First-principles data

We ran DFT-r2SCAN on Sm18Si4As17 (space group R-3m, #166) and found that its mass per unit volume is 6.85 g cm⁻³, its formation energy with respect to competing phases is 32 meV/atom and its density of states at the Fermi level is 0.11 per eV per atom.
We ran r²SCAN+rVV10 on MnW4(NO)(N3)23 (space group P1, #1) and found that its ΔEf is 0.50 eV atom⁻¹.
We ran DFT-r2SCAN on a (3 1 0) slab of B2 TiRu (space group Pm-3m, #221) and found that its E_surf is 3.08 J/m2.
We ran DFT-HSE06 on CsKSi2 (space group R3, #146) and found that its computed minimum direct band gap is 1.81 eV.
When RhSn11Ge4O31F (space group Fmm2, #42) is calculated with DFT-r2SCAN, the mass per unit volume is 6.76 g cm⁻³, the formation energy with respect to competing phases is 47 meV/atom and the cohesive energy Ec is 4.82 eV atom⁻¹.
When Cs2Ba3Mo3Re2O20 (space group I-4) is calculated with DFT-r2SCAN, the ΔEf is -2.45 eV atom⁻¹.
When TlTaF8 (space group P-1, #2) is calculated with DFT-r2SCAN, the bulk elastic modulus is 11 GPa.
We ran r²SCAN+U on Ba4FeMo3O16 (space group P-4, #81) and found that its bulk elastic modulus is 65 GPa.